Q: What does r²SCAN give for ZrRb2ClBr5 in I4mm, #107 (remark: doubtful)?
A: The effective mass of electrons is 1.64 m_e.

Task: estimate the LDA result for SnCuSr in P63/mmc, #194.
Answer: volume 25.1 Å^3/atom

Experimentally, unstrained SiO2 (amorphous, fused quartz) has a static permittivity of 3.78 (at 1 kHz).
Q: What does GGA-PBEsol give for coesite (silica) (+2.4% biaxial strain in the (100) plane, other dimensions held)?
A: The low-frequency dielectric constant is 5.3.

Task: estimate the r²SCAN+D3(BJ) result for TiHf3O8 in C2/m, #12 (-1.6% biaxial strain in the (001) plane).
Answer: low-frequency dielectric constant 50.2

Q: What does r²SCAN+D3(BJ) give for δ-GaSe in P63mc (+2% uniaxial strain along [11-20])?
A: The lowest Γ-point phonon frequency excluding acoustic modes (imaginary reported as negative) is 12.01 cm-1.

Q: What does LDA give for RhRuAl2 in Fm-3m?
A: The theoretical E_g is 0.00 eV.

Q: What does r²SCAN+D3(BJ) give for Sn2CdSrO6 in R3, #146 (remark: doubtful: it includes the strain energy of another functional's geometry)?
A: The E_f is -2.14 eV per atom.

Q: What does GGA-PBEsol give for Ti2VMoN2 in Imm2 (-2% uniaxial strain along [001])?
A: The volume is 11.6 Å^3/atom.